Simulation summary

| crystal | space group | case | functional | remark | result |
|---|---|---|---|---|---|
| monoclinic HfO₂(1̄11) hydroxylated to 2.3 bridged and 2.3 terminal OH groups/nm² | - | C atom (bonded to 3 H and C; 1.9 Å above the adsorbate-free surface's top heavy atom; one of 7 alike) of intact adsorbed Hf(NEt2)4, at a coverage of 0.57/nm² | r²SCAN ΔSCF on r²SCAN+rVV10 geometries | not checked against measurements; at best metastable, as a reacted form is lower | core-level C 1s binding-energy shift (relative to C bonded to 3 H and C in gaseous Hf(NEt2)4) -0.77 eV; initial-state part of the C 1s shift (relative to C bonded to 3 H and C in gaseous Hf(NEt2)4) 0.27 eV; final-state (screening) part of the C 1s shift (relative to C bonded to 3 H and C in gaseous Hf(NEt2)4) -1.04 eV |
| amorphous InGaZnO₄ cooled from the melt at 3 K/ps | - | O atom (bonded to 2 In and 2 Zn at 1.92 to 2.21 Å), sample 6, generated by quenching, no defect introduced | r²SCAN | such values missed their lab check; a learned potential made the glass | oxygen-17 quadrupolar coupling C_Q 2.35 MHz; electric-field-gradient (EFG) asymmetry η 0.16 |
| α-cristobalite SiO2(101) with 4.9 single silanols per nm² | - | reaction O-GaCl2* + Sb(SiMe3)3 → O-GaCl(Sb(SiMe3)2)* + SiMe3Cl (ligand swap with a co-reactant; following O-H* + GaCl3 → O-GaCl2* + HCl; the grafted Ga is bonded to one O and one OH of the surface), 1.63 nm² cell | r²SCAN+rVV10 | - | r(Ga-Sb), bond formed, in the product geometry 2.52 Å |
| zinc-blende ZnS(110) with one H₂S per top-layer Zn, one third dissociated to SH + H | - | surface S atom (bonded to H and Zn, and to Mo of the adsorbate; accepting an H bond from S, donating an H bond to S; 0.1 Å below the adsorbate-free surface's top heavy atom) beside intact adsorbed MoO2Cl2, at a coverage of 0.82/nm² | r²SCAN+rVV10 | the surface is metastable, as it has a lower form | length of the S–H bond 1.35 Å; length of the S–Zn bond 2.33 Å; interatomic distance of the S-Mo bond (substrate to adsorbate) 2.66 Å; H···S hydrogen-bond length (as donor) 2.69 Å; H-bond distance as acceptor, measured to the H on the donor S 2.49 Å |
| reaction Si3H8* → SiH3SiH2SiH2* + H* on Si-terminated C54-TiSi2(111) precovered with 3.9 (Cp) per nm² | - | slab cell with a surface area of 1.82 nm² | RPBE//rev-vdW-DF2 | it may split as it lands; the layer has a lower arrangement that the search missed; the barrier may be too high, as the path starts above the reactants' lowest state; the barrier may be too low, as DFT didn't follow the whole path; the reactant is unbound in this method, so this means little | activation energy (Ea) relative to the adsorbed reactant state 2.70 eV |
| monoclinic ZrO2 | P21/c | V migration by the interstitial mechanism, path: the lowest for long-range travel along one line, charge +2 | r²SCAN | not checked against measurements | migration barrier 2.33 eV |
| luzonite-type Ga₃AlAs₄ | - | platinum-on-gallium substitution, ordered compound, μi set to the pure elements | r²SCAN with HSE06 band edges | not checked against measurements | E_form (EF at midgap) 2.04 eV; lowest-formation-energy charge state at midgap -1 e |
| the gas-phase dissociation NbCl4(SMe) → NbCl3(SMe) + Cl | - | - | CCSD(T)//ωB97X-D3(BJ) | not checked against measurements; some of this molecule's thresholds have a large triples correction | dissociation energy at 0 K 2.95 eV |
| Hf1 O4 Zr1 | Pc, no. 7 | defect pair of a hydrogen interstitial defect and a tungsten-on-hafnium substitution, polar orthorhombic phase, Hf and Zr in alternate (001) planes, charge +1, spin 1, about C1 symmetry, nucleus: O with 1 W at 2.07 Å, 2 Zr at 2.14 to 2.26 Å and 1 Hf at 2.24 Å, 2.07 Å from the atom with the most spin | HSE06 | - | ¹⁷O HFC principal value Aii (lowest in magnitude) -0.34 MHz; intermediate-magnitude principal value of the ¹⁷O hyperfine tensor -4.87 MHz; largest-magnitude principal value of the ¹⁷O hyperfine tensor 5.89 MHz; core-polarisation term of the isotropic ¹⁷O HFCC 1.93 MHz |
| NH₂- and NH-covered beta-phase Si₃N₄(0001) (6.0 and 6.0 per nm², respectively) | - | O atom (in a molecule with no bond to the surface; bonded to C and Si; one of 4 alike) of intact adsorbed Si(OEt)4, at a coverage of 0.67/nm² | HSE06 ΔSCF on r²SCAN+rVV10 geometries | its lab check passed, but had no case like this | O 1s BE (vs. E_vac of the adsorbate-free surface, one-point calibration to experiment) 537.02 eV |
| SiH on Ir(100) | - | slab cell with a surface area of 1.19 nm² | rev-vdW-DF2 | - | E_form per adsorbate (mean, 0.8 nm⁻², reference states SiH₄(g), H₂(g)) -2.98 eV; E_form per adsorbate (mean, 2.5 nm⁻², reference states SiH₄(g), H₂(g)) -3.01 eV; E_form per adsorbate (mean, 5.0 nm⁻², reference states SiH₄(g), H₂(g)) -3.05 eV; E_form per adsorbate (mean, 7.6 nm⁻², reference states SiH₄(g), H₂(g)) -2.92 eV; E_form per adsorbate (mean, 8.4 nm⁻², reference states SiH₄(g), H₂(g)) -2.78 eV; E_form per adsorbate (mean, 10.1 nm⁻², reference states SiH₄(g), H₂(g)) -2.54 eV |
| MoO₂Br₂(a) → MoO₂Br(a) + Br(a) on the Mo(321) surface with a preadsorbed aluminum density of 5.4 atoms/nm² | - | slab cell with a surface area of 1.11 nm² | rev-vdW-DF2 | - | Mo-Br bond length in the transition state (breaking bond) 3.32 Å; transition-state imaginary-mode wavenumber with immobile slab atoms, sign dropped 73 cm-1; net charge on the adsorbate at the saddle point (Bader partitioning) -3.33 e; ZPVE correction to the forward barrier height -0.02 eV |
| amorphous In-Zn oxide (In:Zn = 2:1) | - | O atom (neighbours Zn at 1.98 Å (which has 4 O), In at 2.11 Å (5 O), In at 2.16 Å (5 O), In at 2.22 Å (5 O)), defect-free, quenched sample 4 | HSE06 ΔSCF on r²SCAN geometries | not checked against measurements; a learned potential made the glass | O 1s core-level shift (CLS) from the mean O binding energy in the pristine film 0.59 eV |
| V_O near the amorphous-Al₂O₃/ZnO(112̄0) interface | - | 2.3-Å depth into ZnO relative to interface 1, bonded to 4 Zn atoms | HSE06 | one site in one model; a metastable level; this method missed its lab check; includes rebonding | defect level above the ZnO VBM for a change of charge from +1 to +2 with atoms frozen in the initial-state geometry 1.09 eV; E_rel (q: +1 → +2, after the vertical transition) 1.41 eV; ΔQ between the relaxed geometries of charge states +2 and +1 7.6 amu^½ Å |
| aqueous etch step in which H2O cleaves the Si-Si bond of Si(OH)₃-Si(GeH₃)₃ (cluster model of SiGe) | - | direct pathway with no adduct intermediate, in pure water, 3 extra water molecules treated explicitly | r²SCAN-D4/SMD//B3LYP-D4 | this method missed its lab check; the change with temperature is unreliable | log₁₀(k_TST/s⁻¹) per bond (pure H₂O, 80 °C) 0.6; log₁₀(k_TST/s⁻¹) per bond (pure H₂O, 160 °C) 1.2 |
| the reaction CH3OH* → CH3O* + H* on Ru(10-15) precovered with 2.2 tmm per nm² | - | 1.35 nm² cell, tmm: trimethylenemethane | r²SCAN+rVV10//rev-vdW-DF2 | the same calculation in rev-vdW-DF2 missed its lab check on clean surfaces' barriers; the layer rearranges into a lower form than its reference; the layer has a lower arrangement that the search missed; counts from the reactant's rearranged layer; the top may be too high, as its layer is in a higher form than the reactant's; the search may have missed a lower arrangement of the layer | activation energy (Ea) relative to the adsorbed reactant state 0.56 eV; reverse reaction barrier with respect to separately adsorbed products 1.54 eV |
| amorphous multicomponent oxide with In, Ga and Zn cations in a mole ratio of 2:1:3 | - | O atom (of a hydroxyl; neighbours Zn at 2.07 Å (which has 5 O), In at 2.23 Å (6 O), In at 2.30 Å (6 O); H at 0.986 Å; 0.99 Å from the defect) at interstitial H (charge +1; as a hydroxyl; nearest metals In at 2.3 Å, Zn at 2.5 Å, In at 2.6 Å, Zn at 3.0 Å and In at 3.1 Å) | LAK with a full core hole on r²SCAN geometries | such values missed their lab check; a learned potential made the glass | chemical shift of the O K absorption edge onset vs. the same atom with the defect absent 2.07 eV; shift of the intensity-weighted mean energy of the O K-edge absorption vs. the same atom with the defect absent 1.14 eV |
| reaction RhCp(CO)2* → RhCp(CO)* + CO* on Rh(211) precovered with 1.7 (Cp) per nm² | - | slab cell with a surface area of 1.78 nm² | rev-vdW-DF2 | this method missed its lab check on clean surfaces' barriers; the layer rearranges into a higher form than its reference, and a lower one may exist; the search may have missed a lower arrangement of the layer | transition-state level on the energy profile, with the gas-phase reactant as zero -3.95 eV; transition-state destabilization relative to the clean surface, both energies referenced to the gas (positive = less stable) 0.67 eV |
| Al1 N1 | - | defect pair of a zinc-on-aluminum substitution and an yttrium-on-aluminum substitution, charge 0, spin 1/2, about Cs symmetry, nucleus: Zn with 4 N at 1.97 to 2.07 Å, part of the defect, 2.07 Å from the atom with the most spin | DD-PBE0 on HSE06 geometries | the isotropic part lacks core polarization | isotropic part of the zinc-67 hyperfine coupling -34.9 MHz; axial component (A∥ − A_iso)/2 of the ⁶⁷Zn hyperfine tensor 4.98 MHz |
| 4H-SiC | - | defect pair of a nitrogen interstitial defect and a nitrogen-on-carbon substitution, at a cubic (k) C lattice site, total spin moment 0 μB in the +2 charge state and 1 μB in the +1 charge state | HISS | the pair isn't bound at some charges; such values missed their lab check | spectral width of the emission at T = 0 K (e⁻ capture, initial q = +2) 0.51 eV |
| amorphous multicomponent oxide with In, Ga and Zn cations in a mole ratio of 1:2:1 | - | O atom (bonded to 1 In and 2 Ga at 1.81 to 2.35 Å), sample 5, generated by quenching, no defect introduced | HSE06 on r²SCAN geometries | such values missed their lab check; a learned potential made the glass; the sign means little, as η is near 1 | oxygen-17 quadrupolar coupling C_Q -5.16 MHz |
| beta-Ga2O3 | C2/m | Mo on Ga's site, on the Ga site with 4 O neighbours at a mean 1.84 Å, net spin 0 μB at charge +3 and 1 μB at charge +2, in a metastable form at charge +2 | HISS + one-dimensional multiphonon theory with HSE06 coupling | other routes probably dominate; such values missed their lab check badly, and real capture can be far faster | electron capture cross-section σn at 300 K via direct multiphonon emission, defect charge q = +3 before capture 2.7e-21 cm² |
| InMe3 adsorbed on Ge(100)-(2×1), with one SH and one H on each dimer, and every SH on the same side of the row | - | intact molecule, surface coverage 0.78 nm^-2 | RPBE-D3//r²SCAN+rVV10 | not checked against measurements; at best metastable, as a reacted form is lower in r2SCAN+rVV10 | electronic adsorption energy ΔE_ads, exothermic negative -0.60 eV |
| Ni1 Si1 | Pnma, no. 62 | C_Ni–C_Ni pair (both C atoms off-center), MnP prototype, 96 atoms in the defect-free supercell | PBEsol on rescaled r²SCAN geometries | not checked against measurements; may include binding to the vacancy beside C; the two sharing one site, which wasn't tried, may be lower; the interaction reaches far, so further shells and periodic images may matter | binding energy Eb in the most energetically favorable arrangement identified (positive values indicate attraction) 1.348 eV |